| Compound | Symmetry | Case | Method | Result |
|---|---|---|---|---|
| CuZrO3 | P21/c, #14 | (1 1 -1) face | r2SCAN+U+rVV10 | surface energy per unit area 1.21 J/m^2 |
| CaFeO3 | Pnma, #62 | - | r2SCAN+U | density 4.46 g/cm³; ΔE vs. competing phases -18 meV/atom; total density of states (TDOS) at EF 0.06 per eV per atom |
| Sr2Pd2Pt | Immm, #71 | - | r2SCAN | computed E_gap 0.00 eV |
| monoclinic Y2WO6 | - | - | r2SCAN | total magnetic moment per atom 0.00 Bohr magnetons per atom |